monoclinic hafnium oxide in P2₁/c, selenium-on-oxygen substitution (Se(O)), O site with Hf coordination number 3 and average bond distance 2.08 Å, supercell moment 1 μB for charge +1, 0 μB for charge 0
functional: DD-r²SCAN
remark: it has rearranged away from the named sites; one charge is never the lowest (negative U); the host also self-traps holes; such values missed their lab check
vertical emission energy if radiative (hole capture at charge 0): 1.34 eV
vertical photoionization energy (hole release from charge +1): 3.68 eV